crystal	case	theory	remark	result
amorphous HfO2 with 6.7 OH per nm²	reaction [C6H4FN]H* + Hf(NMe2)4 → [C6H4FN]Hf(NMe2)3* + HNMe2 (Hf(NMe2)4 = tetrakis(dimethylamido)hafnium) at a full inhibitor layer of FC6H4NH2 (bound by FC6H4NH2 + OH* → C6H5NF* + H2O; 3.3 per nm²), less one molecule per cell,, 1.19 nm² cell, gas at 10 Pa	transition-state theory on HSE06-D3(BJ)//r²SCAN+rVV10	not checked against measurements; one patch of a glass that a learned potential made; with estimated vibrations	decadic logarithm of the rate coefficient in s⁻¹ for reaction out of the adsorbed state at 250 °C -0.6
amorphous SiO2 with 4.1 OH per nm²	dicarbonyl(cyclopentadienyl)(ethyl)ruthenium adsorbed on a full inhibitor layer of acetic acid (bound by AcOH + OH* → C2H3O2* + H2O; 3.4 per nm²), 1.45 nm² cell	transition-state theory on optB88-vdW//r²SCAN+rVV10	not checked against measurements; one patch of a glass that a learned potential made; the slab has a lower form; with estimated vibrations	Arrhenius Ea for molecular desorption at 250 °C 0.84 eV; log10 of the molecular desorption rate constant in s⁻¹ at 150 °C 7.9; log10 of the molecular desorption rate constant in s⁻¹ at 250 °C 9.9; log10 of the molecular desorption rate constant in s⁻¹ at 350 °C 11.1
clean W(110) surface	reaction C3H4F3S* → C3H3F3 + SH* at a full inhibitor layer of CF3C2H4SH (bound by CF3C2H4SH → C3H4SF3* + ½ H2; 6.1 per nm²), 1.48 nm² surface unit cell	optB88-vdW//r²SCAN+rVV10	r2SCAN+rVV10 missed its lab check on layers' densities and losses; a lower path may exist; from a constrained structure, not a true saddle; the products lie above the transition state; the saddle may be that of another motion	activation energy barrier 1.21 eV
clean (100) surface of TiN	reaction [C6H13S]* + Mo(CO)6 → [C6H13S]Mo(CO)5* + CO at a full inhibitor layer of hexanethiol (bound by HexSH → C6H13S* + ½ H2; 5.6 per nm²), 1.78 nm² supercell, gas pressure 10 Pa	transition-state theory on r²SCAN+rVV10	not checked against measurements; from a constrained structure, not a true saddle; with estimated vibrations	log10 of the reactive uptake coefficient at 250 °C -59.7
bare Ru(0001)	reaction [C6H5N]H* + Rh(acac)3 → [C6H5N]Rh(acac)2* + Hacac (Rh(acac)3 = tris(acetylacetonato)rhodium) at a full inhibitor layer of aniline (bound by aniline → C6H6N* + ½ H2; 1.9 per nm²), 1.57 nm² cell, gas at 10 Pa	transition-state theory on optB88-vdW//r²SCAN+rVV10	not checked against measurements; the top may be a constrained point on the way into the layer; with estimated vibrations	lg(r_net / s⁻¹) per site, competing pathways excluded, T = 150 °C -6.6; lg(r_net / s⁻¹) per site, competing pathways excluded, T = 250 °C -6.5; lg(r_net / s⁻¹) per site, competing pathways excluded, T = 350 °C -6.3
clean Cu(111) surface	(cyclopentadienyl)trimethoxohafnium adsorbed on a full inhibitor layer of aniline (bound by aniline → C6H6N* + ½ H2; 5.4 per nm²), less one molecule per cell,, 1.48 nm² surface unit cell	r²SCAN+rVV10	-	shortest hafnium–hydrogen distance, from the molecule to an inhibitor 3.13 Å; precursor Hf height above the top non-hydrogen atom of the undisturbed layer 3.6 Å; Bader net charge of the adsorbate -0.01 e